Computed values

InAl6N7 (R3m) (+0.5% uniaxial strain along [0001]) was studied in rev-vdW-DF2, where its theoretical smallest direct gap equals 1.334 eV. Within DFT (LDA), trigonal Mg2PbS3 (P-3m1) (+1% biaxial strain parallel to (0001)) is found to have a theoretical smallest direct gap of 1.759 eV. monoclinic scandium phosphate (ScPO4) (P2_1/c) was studied in DFT-PBEsol, where its theoretical smallest direct gap equals 3.221 eV. Within DFT (LDA), orthorhombic Sc4Se3SCl4 (Fmm2) (-1% biaxial strain parallel to (001)) is found to have a theoretical smallest direct gap of 1.250 eV. Within r2SCAN+SOC, rhombohedral ordered MgSe0.75Te0.25 (R3m) is found to have a theoretical smallest direct gap of 1.944 eV. rhombohedral KLu2NbO6 (R3) was studied in DFT-HSE06, where its theoretical smallest direct gap equals 5.339 eV, its shear modulus (Hill average) equals 56.01 GPa, its Young's modulus (Hill average) equals 146.2 GPa, its elastic constant C11 equals 229.6 GPa, its elastic constant C12 equals 111.2 GPa and its elastic constant C13 equals 69.97 GPa. Within evGW0@r2SCAN, InNbO4 (P2/c) is found to have a theoretical smallest direct gap of 5.208 eV. Within DD-PBE0, tetragonal RbLiCdS2 (I-4m2) is found to have a theoretical smallest direct gap of 3.479 eV. Within DFT-r2SCAN, β-gallium oxide (C2/m) (-1% uniaxial strain parallel to [010]) is found to have a theoretical smallest direct gap of 3.098 eV. In experiments on unstrained Ga2O3 (β, C2/m), the smallest direct gap is 4.9 eV (ARPES). Within DFT-HSE06, 10H-silicon carbide (P3m1) (-0.5% uniaxial strain parallel to [0001]) is found to have a theoretical smallest direct gap of 4.155 eV. As measured, unstrained SiC (3C, F-43m) has a smallest direct gap of 6.0 eV (298 K). monoclinic bismuth sulfide (Bi2S3) (C2/m) was studied in rVV10 (remark: doubtful: it relaxed to a cell whose proportions differ from the given one's by over 8%), where its theoretical smallest direct gap equals 0.514 eV. In the lab, Bi2S3 (Pnma) shows a smallest direct gap of 1.7 eV (electrodeposited film). Al2PSb (Pmc21) was studied in DFT-r2SCAN, where its theoretical smallest direct gap equals 1.195 eV. hexagonal NaLuO2 (P6_3/mmc) (external pressure of 2 GPa) was studied in rev-vdW-DF2, where its theoretical smallest direct gap equals 3.522 eV. Within DFT-r2SCAN, trigonal InAl2N3 (P3m1) (+2% uniaxial strain parallel to [0001]) is found to have a theoretical smallest direct gap of 1.392 eV. orthorhombic Cu2ZnSiS2Se2 (Fmm2) (-3% biaxial strain parallel to (001)) was studied in DFT-r2SCAN, where its theoretical smallest direct gap equals 1.400 eV. tetragonal LaSb2O4I (P4/mmm) was studied in DFT-HSE06, where its theoretical smallest direct gap equals 1.841 eV.